With r²SCAN, we obtain for B diffusion along the Σ11 (332)[1-10] symmetric tilt grain boundary in bcc Mo (remark: this method missed its lab check) an activation energy Q for diffusion parallel to [1-10], incl. any defect formation of 2.19 eV, an activation energy Q for diffusion parallel to [11-3], incl. any defect formation of 0.93 eV, a minimum activation energy over directions, referenced to bulk diffusion of -0.36 eV and a Qgb,min − Q_bulk + E_seg of -2.73 eV. Calculations on magnesium on the silicon site adjacent to an interstitial hydrogen atom in β-silicon nitride (net magnetization 1 μB (q = 0), 0 μB (q = -1), metastable geometry for q = 0) with HISS (remark: such values missed their lab check) yield a photon energy of vertical emission on electron capture at charge 0, if radiative of 4.66 eV and a vertical excitation energy from the VBM to the defect level, initial charge state 0 of 1.96 eV.